Calculations on ReS2Se2V (space group P-6m2) (at the lattice parameters of ZrVS2Se2) with PBEsol+DMFT yield a maximum PM-phase persistent d-shell moment of 0.823 μ_B, a maximum short-time (τ = 0) d-shell moment of 1.964 μ_B and a quasiparticle mass enhancement of 1.519.
With DFT-PBEsol, we obtain for Cu2Sb4Sr3Zn2 (space group P-3m1) a Hill shear modulus of 14.44 GPa, a Young's modulus (Voigt–Reuss–Hill average) of 39.60 GPa, an elastic stiffness c11 of 112.5 GPa, an elastic stiffness c12 of 36.17 GPa, an elastic stiffness c13 of 27.68 GPa and an elastic stiffness c33 of 68.63 GPa.
With LAK, we obtain for I3PbTl (space group Cmcm) an electron effective mass of 0.39 m_0.
Calculations on BiGeSbTe4 (space group P21/m) with mTASK yield a calculated min. direct gap of 0.769 eV. In experiments on BiGeSbTe4 (trigonal, R-3m), the band gap is 0.2 eV.
With DFT (LDA), we obtain for BCo2 (space group I4/mcm) (+1.2% isotropic strain within the (001) plane) an energy difference ΔE with respect to the unstrained lattice of 4.070 meV/atom and a mean in-plane normal stress in the tension-positive convention of 6.106 GPa.
Calculations on GePt3Sc (space group P4mm) (at the lattice parameters of YPt3Ge) with DFT-r2SCAN yield a DOS within ~0.2 eV of EF of 0.370 states/eV per atom, a Young's modulus (Voigt–Reuss–Hill average) of 97.04 GPa, an elastic stiffness c11 of 183.8 GPa, an elastic stiffness c12 of 83.92 GPa, an elastic stiffness c13 of 87.57 GPa and an elastic stiffness c33 of 219.1 GPa.
Calculations on rokühnite (Cl2FeH4O2) with DFT-r2SCAN yield a longest center-to-vertex distance in the Fe coordination polyhedron of 2.071 Å.
Calculations on Ba2AlBi5 (space group I4mm) with GAM yield a DOS within ~0.2 eV of EF of 0.582 states/eV per atom.